Simulation summary

Within RPBE on rescaled r2SCAN geometries (VASP), substitutional Ru solute on the Sc site at a coherent (111) twin boundary in cubic Al3Sc (Pm-3m, #221) (twinned by reflection, its bulk site taken as zero) (remark: not checked against measurements; the reference site may not be converged; a lower structure may be missing) is found to have an E_seg (0.0 Å from the fault midplane, coordinated by 12 Al) of -0.033 eV and an E_seg (2.3 Å from the fault midplane, coordinated by 12 Al) of -0.231 eV.